Within PBEsol on r²SCAN+rVV10 geometries, a freestanding (-111)-oriented monoclinic HfO2 (P21/c) thin film with a thickness of 6 cation layers (bare, doped with 1 Al for Hf and 1 interstitial H per 44 Å² cell, dopants in the second cation layer) (remark: the same calculation in r2SCAN+rVV10 missed its lab check) is found to have an Al segregation energy ΔE_seg (mid-film reference, negative when energetically preferred) of -0.230 eV per Al.

a freestanding ZrO2 membrane with (100) faces and 6 cation layers, derived from the polar oIII polymorph (Pca2_1) (polar axis c, 1×2 cell, bare, doped with 2 Al for Zr and 1 O vacancy per 51 Å² cell, dopants in the second cation layer) was studied in PBEsol on r²SCAN+rVV10 geometries (remark: the same calculation in r2SCAN+rVV10 missed its lab check; the doped film is only metastable; includes the doped film's leaving its phase with the dopants in the middle), where its Al segregation energy ΔE_seg (mid-film reference, negative when energetically preferred) equals 0.102 eV per Al.